With HSE06@PBE, we obtain for monoclinic gallium aluminum phosphide (Ga₃AlP₄) [Cm, monoclinic] a computed lowest direct bandgap of 2.606 eV. Calculations on PbGeO3 [Pm-3m] with DFT (PBE) yield a VRH shear modulus G of 103.6 GPa, an aggregate Young's modulus Y (VRH) of 256.1 GPa, an elastic stiffness c11 of 258.2 GPa, an elastic stiffness c12 of 113.0 GPa, an elastic stiffness c44 of 131.6 GPa and a polycrystalline Poisson's ratio ν (Hill average) of 0.235. Calculations on orthorhombic magnesium zinc mercury telluride (MgZnHgTe₃) [Imm2, orthorhombic] (-2% isotropic strain within the (001) plane) with r2SCAN meta-GGA yield a mean atomic volume of 32 Å3/atom. Calculations on trigonal Sb₂AlP₃ [P3̄m1, trigonal] with DFT (PBE) yield a ρ_calc of 4.955 g/cm^3, an average nearest-neighbour interatomic distance of 2.688 Å, a unit-cell edge length a of 3.861 Å, a lattice constant c of 9.433 Å and an average distance from the Sb site to its 6 nearest neighbors of 2.799 Å. With DFT (PBE), we obtain for hexagonal Ga₃PAs₂ [P6₃mc, hexagonal] a mean atomic volume of 23 Å3/atom. Calculations on monoclinic OsRuAl₄ intermetallic [C2/m, monoclinic] (+1.2% [010]/[100] shear strain) with DFT (PBEsol) (remark: without LO-TO splitting) yield an ω_max(Γ) of 460 1/cm. Calculations on Fe3Co2Ni [P4/mmm] (-2.4% biaxial strain in the (001) plane) with DFT (PBEsol) yield a net spin moment of 2.0 μ_B/atom. With HSE06 hybrid DFT, we obtain for Mg2CdZn2O5 [R3m] (-3% uniaxial strain along [0001]) a computed VBM–CBM gap of 2.1 eV. With DFT (PBEsol), we obtain for TiN [Fm-3m] (on the lattice of HfN) an average DOS within approximately ±0.2 eV of the Fermi level of 0.542 states/eV per atom, a mean carrier speed at the Fermi energy of 5.829 10⁵ m/s, a VRH shear modulus G of 101.7 GPa, an aggregate Young's modulus Y (VRH) of 232.2 GPa, an elastic stiffness c11 of 199.3 GPa and an elastic stiffness c12 of 62.54 GPa. As measured, unstrained TiN (NaCl type, Fm-3m) has a Young's modulus of 390 GPa. As measured, unstrained TiN (cubic, Fm-3m) has a shear modulus of 192 GPa. With RPBE, we obtain for rhombohedral titanium zirconium molybdenum carbide (Ti₂Zr₂MoC₅) [R3m, rhombohedral] an average DOS within approximately ±0.2 eV of the Fermi level of 0.253 states/eV per atom. With HSE06@PBE, we obtain for monoclinic SnSiO₄ [P2₁, monoclinic] (+1% isotropic strain within the (001) plane) a computed lowest direct bandgap of 4.992 eV. With HSE06@PBE, we obtain for cubic perovskite cesium tin triiodide (+2.4% [111] uniaxial strain) a computed VBM–CBM gap of 0.8 eV.